Simulation summary

Q: What does r²SCAN give for a (0001) slab of β-Si$_{3}$N$_{4}$ (5.9 Å slab) (remark: doubtful: it includes the strain energy of another functional's geometry)?
A: The surface energy is 2.89 J/m².
Experimentally, Si3N4 (phase not stated) has a mean surface energy of 1.8 J/m² (clean powder surface).

Q: What does GGA-PBE give for a (100) slab of orthorhombic ordered Hf$_{0.5}$Zr$_{0.5}$N [Pmmn, orthorhombic] (9.4 Å slab) (remark: doubtful: it includes the strain energy of another functional's geometry)?
A: The surface energy is 2.50 J/m².

Task: estimate the GGA-PBEsol result for a (111) slab of L12 AlZr$_{3}$ (5.1 Å slab) (remark: doubtful: it includes the strain energy of another functional's geometry).
Answer: surface energy 1.82 J/m²

Task: estimate the PET-OMAD-S (machine-learned potential) result for a (11$\bar{2}$0) slab of rhombohedral NbTaCN [R$\bar{3}$m, rhombohedral] (6.3 Å slab).
Answer: surface energy 2.96 J/m²

Task: estimate the GGA-PBEsol result for a (11$\bar{2}$0) slab of trigonal ordered InP$_{0.5}$As$_{0.5}$ [P3m1, trigonal] (8.4 Å slab).
Answer: surface energy 0.53 J/m²

Task: estimate the r²SCAN result for a (11$\bar{2}$0) slab of rhombohedral ordered Hg$_{0.5}$Zn$_{0.5}$Se$_{0.5}$Te$_{0.5}$ [R3m, rhombohedral] (4.3 Å slab).
Answer: surface energy 0.20 J/m²

Q: What does EAM (force field) give for the (110) surface of NiAgCu2 [P4mm] (7.6 Å film)?
A: The surface energy is 1.31 J/m².

Task: estimate the PET-MAD-S 1.6 (machine-learned potential) result for the (001) surface of marcasite FeTe2 [Pnnm] (3.9 Å film).
Answer: surface energy 0.79 J/m²

Q: What does rSCAN give for a (001) slab of rock-salt AlN (8.1 Å slab) (remark: doubtful: it includes the strain energy of another functional's geometry)?
A: The surface energy is 1.51 J/m².

Q: What does PET-OMat-S+D3(BJ) (machine-learned potential) give for a (010) slab of orthorhombic Bi$_{3}$NiPt$_{2}$Lu$_{3}$ [Imm2, orthorhombic] (13.7 Å slab)?
A: The surface energy is 1.39 J/m².

Task: estimate the MACE-MPA-0 (machine-learned potential) result for a (100) slab of tetragonal ordered Mg$_{0.2}$Zn$_{0.8}$S [I$\bar{4}$, tetragonal] (4.3 Å slab).
Answer: surface energy 0.62 J/m²

Q: What does GGA-PBEsol give for a (010) slab of orthorhombic VTiO$_{4}$ [Cmmm, orthorhombic] (9.8 Å slab)?
A: The surface energy is 0.53 J/m².

Q: What does GGA-PBE give for a (110) slab of monoclinic W$_{6}$Nb [C2/m, monoclinic] (4.4 Å slab)?
A: The surface energy is 3.31 J/m².

Task: estimate the PBE+D3 result for a (001) slab of cubic KF [Fm$\bar{3}$m, cubic] (10.8 Å slab).
Answer: surface energy 0.33 J/m²

Task: estimate the GGA-PBE result for the (11-20) surface of Cs2PdC2 [P-3m1] (8.6 Å film).
Answer: surface energy 0.27 J/m²

Task: estimate the PET-OMat-S (machine-learned potential) result for a (10$\bar{1}$0) slab of hexagonal WN [P6$_{3}$mc, hexagonal] (10.0 Å slab).
Answer: surface energy 0.90 J/m²